rev-vdW-DF2 run on tetragonal SnCuS2 [P4mm, tetragonal], sheet, 2 layers (remark: doubtful) finished: cleaving energy = 0.64 J m⁻²
PBE+D3(BJ) run on Sb2Se3 [Pnma], sheet, 1 layer finished: cleaving energy = 0.55 J m⁻²
PBE+D3(BJ) run on trigonal SiSSe [P3m1, trigonal], sheet, 4 layers finished: cleaving energy = 0.40 J m⁻²
LDA run on rhombohedral BiSbTe2Se [R3m, rhombohedral], sheet, 1 layer finished: cleaving energy = 0.34 J m⁻²